Calculated properties

Task: estimate the PBE+D3 result for MgZnO2 [Cmmm] (+1.6% biaxial strain in the (001) plane).
Answer: elastic strain energy 2.311 meV atom⁻¹ and average in-plane normal stress (+ tensile, − compressive) 1.802 GPa

Task: estimate the PBE+D3 result for trigonal GeSSe [P3m1, no. 156] (uniaxial strain ∥ [11̄00]: +0.5%).
Answer: elastic strain energy 0.191 meV atom⁻¹ and uniaxial stress σ (positive in tension) 0.578 GPa

Task: estimate the rev-vdW-DF2 result for rhombohedral C [R3̄m, no. 166] (+2% biaxial strain in (0001), no Poisson relaxation).
Answer: elastic strain energy 25.27 meV atom⁻¹ and average in-plane normal stress (+ tensile, − compressive) 22.16 GPa

Task: estimate the PET-OMat-S (machine-learned potential) result for triclinic SnGeSi₂O₈ [P1, no. 1] (+3% biaxial strain in (001), no Poisson relaxation).
Answer: elastic strain energy 10.24 meV atom⁻¹ and average in-plane normal stress (+ tensile, − compressive) 3.235 GPa

Q: What does SevenNet-l3i5 (machine-learned potential) give for CdZn2In2O6 [R3m] (-1.6% biaxial strain in the (11-20) plane)?
A: The elastic strain energy is 3.466 meV atom⁻¹ and the average in-plane normal stress (+ tensile, − compressive) is -2.446 GPa.

Q: What does PET-MAD-S 1.6 (machine-learned potential) give for tetragonal B₂S₂Te [I4₁md, no. 109] (uniaxial strain ∥ [110]: -1.2%)?
A: The elastic strain energy is 0.956 meV atom⁻¹ and the uniaxial stress σ (positive in tension) is -1.604 GPa.

Task: estimate the MACE-MPA-0 (machine-learned potential) result for rhombohedral Bi₂FeAlO₆ [R3, no. 146] (under biaxial strain of +0.75% in the (0001) plane).
Answer: elastic strain energy 1.297 meV atom⁻¹ and average in-plane normal stress (+ tensile, − compressive) 2.245 GPa

Q: What does PBEsol give for orthorhombic Ta₂CS [Amm2, no. 38] (under biaxial strain of +2.4% in the (001) plane)?
A: The elastic strain energy is 10.20 meV atom⁻¹ and the average in-plane normal stress (+ tensile, − compressive) is 4.867 GPa.

Q: What does SevenNet-l3i5 (machine-learned potential) give for hexagonal Hf₃P₂S₃ [P6̄2m, no. 189] (uniaxial [112̄0] strain of +3.6%, laterally clamped)?
A: The elastic strain energy is 16.15 meV atom⁻¹ and the uniaxial stress σ (positive in tension) is 7.211 GPa.

Q: What does rigid-ion Morse (force field) give for tetragonal Ba₂ZrTiO₆ [P4/mmm, no. 123] (uniaxial strain ∥ [001]: -1.5%)?
A: The elastic strain energy is 2.578 meV atom⁻¹ and the uniaxial stress σ (positive in tension) is -4.061 GPa.

Q: What does PET-OMat-S (machine-learned potential) give for spinel HgCr₂S₄ (uniaxial [110] strain of -3%, laterally clamped)?
A: The elastic strain energy is 7.122 meV atom⁻¹ and the uniaxial stress σ (positive in tension) is -3.991 GPa.

Task: estimate the EAM (force field) result for orthorhombic Fe₄Ni [Fmmm, no. 69] (under biaxial strain of -1% in the (001) plane).
Answer: elastic strain energy 2.672 meV atom⁻¹ and average in-plane normal stress (+ tensile, − compressive) -3.767 GPa

Q: What does rigid-ion Morse (force field) give for MgZn3O4 [P3m1] (-1.2% biaxial strain in the (0001) plane)?
A: The elastic strain energy is 1.934 meV atom⁻¹ and the average in-plane normal stress (+ tensile, − compressive) is -2.244 GPa.

Task: estimate the MACE-MPA-0 (machine-learned potential) result for monoclinic Zr₄AgCu [C2/m, no. 12] (+2.25% biaxial strain in (010), no Poisson relaxation).
Answer: elastic strain energy 14.51 meV atom⁻¹ and average in-plane normal stress (+ tensile, − compressive) 4.787 GPa

Q: What does PBEsol give for rhombohedral La₂ScAlO₆ [R3̄, no. 148] (under biaxial strain of -0.8% in the (0001) plane)?
A: The elastic strain energy is 1.971 meV atom⁻¹ and the average in-plane normal stress (+ tensile, − compressive) is -3.070 GPa.

Q: What does PBE give for hexagonal La₂SSe₂ [P6̄m2, no. 187] (under biaxial strain of +1.2% in the (101̄0) plane)?
A: The elastic strain energy is 1.908 meV atom⁻¹ and the average in-plane normal stress (+ tensile, − compressive) is 0.734 GPa.

Task: estimate the rVV10 result for orthorhombic SnO [Pmn2₁, no. 31] (under biaxial strain of -1.2% in the (010) plane).
Answer: elastic strain energy 1.284 meV atom⁻¹ and average in-plane normal stress (+ tensile, − compressive) -0.894 GPa

Task: estimate the PBE result for a 2D sheet of WTe₂ (uniaxially strained in-plane by -1.6%, normal to a shortest lattice vector).
Answer: elastic strain energy 2.631 meV atom⁻¹ and uniaxial stress (tension positive) -1.436 N/m

Q: What does PET-OMat-S (machine-learned potential) give for Mg3CuO4 [Pm-3m] (-0.5% biaxial strain in the (001) plane)?
A: The elastic strain energy is 0.401 meV atom⁻¹ and the average in-plane normal stress (+ tensile, − compressive) is -1.385 GPa.

Task: estimate the WC result for ScAlN2 [P4/mmm] (+2% biaxial strain in the (001) plane).
Answer: elastic strain energy 10.26 meV atom⁻¹ and average in-plane normal stress (+ tensile, − compressive) 8.028 GPa

Q: What does r²SCAN give for monoclinic CSi₉ [Cm, no. 8] (uniaxial strain ∥ [001]: -2.4%)?
A: The elastic strain energy is 7.422 meV atom⁻¹ and the uniaxial stress σ (positive in tension) is -5.561 GPa.

Q: What does LDA give for monoclinic Ga₃AlO₆ [Cm, no. 8] (uniaxial strain ∥ [001]: +1%)?
A: The elastic strain energy is 0.735 meV atom⁻¹ and the uniaxial stress σ (positive in tension) is 2.352 GPa.

Q: What does PET-MAD-S 1.6 (machine-learned potential) give for Si2GeSn [P3m1] (+2.4% biaxial strain in the (10-10) plane)?
A: The elastic strain energy is 12.12 meV atom⁻¹ and the average in-plane normal stress (+ tensile, − compressive) is 3.179 GPa.

Q: What does PBEsol give for antifluorite Be₂C (under biaxial strain of +1.6% in the (110) plane)?
A: The elastic strain energy is 5.630 meV atom⁻¹ and the average in-plane normal stress (+ tensile, − compressive) is 8.205 GPa.

Task: estimate the MACE-MPA-0 (machine-learned potential) result for monoclinic Pt₃Pd₂Ni₃Si₄ [Pm, no. 6] (uniaxial [001] strain of +1.5%, laterally clamped).
Answer: elastic strain energy 2.456 meV atom⁻¹ and uniaxial stress σ (positive in tension) 3.823 GPa

Task: estimate the GFN1-xTB (tight binding) result for zinc-blende GaP [F-43m] (-1% biaxial strain in the (001) plane).
Answer: elastic strain energy 1.524 meV atom⁻¹ and average in-plane normal stress (+ tensile, − compressive) -1.104 GPa

Q: What does PBE+D3 give for tetragonal NaAlH₄ [I4₁/a, no. 88] (under biaxial strain of -4.5% in the (001) plane)?
A: The elastic strain energy is 8.583 meV atom⁻¹ and the average in-plane normal stress (+ tensile, − compressive) is -2.693 GPa.

Task: estimate the SevenNet-0+D3(BJ) (machine-learned potential) result for monoclinic In₃Se₂S [Cm, no. 8] (under biaxial strain of +1.5% in the (001) plane).
Answer: elastic strain energy 3.373 meV atom⁻¹ and average in-plane normal stress (+ tensile, − compressive) 1.206 GPa

Task: estimate the PET-OMat-S (machine-learned potential) result for In2Ga4As5Sb [P3m1] (+2% uniaxial strain along [11-20]).
Answer: elastic strain energy 2.126 meV atom⁻¹ and uniaxial stress σ (positive in tension) 1.286 GPa

Q: What does PET-OMAD-S (machine-learned potential) give for orthorhombic GaAlPAs [Pmm2, no. 25] (uniaxial strain ∥ [010]: -0.8%)?
A: The elastic strain energy is 0.463 meV atom⁻¹ and the uniaxial stress σ (positive in tension) is -0.866 GPa.

Q: What does CHGNet 0.3.0 (machine-learned potential) give for trigonal Si₃Ge₂Sn [P3m1, no. 156] (uniaxial strain ∥ [0001]: -1%)?
A: The elastic strain energy is 0.293 meV atom⁻¹ and the uniaxial stress σ (positive in tension) is -0.337 GPa.

Q: What does GFN1-xTB (tight binding) give for HfTi2V2N5 [R-3m] (+0.8% uniaxial strain along [0001]) (remark: doubtful: it relaxed to a cell whose proportions differ from the given one's by over 8%)?
A: The elastic strain energy is 0.824 meV atom⁻¹ and the uniaxial stress σ (positive in tension) is 2.360 GPa.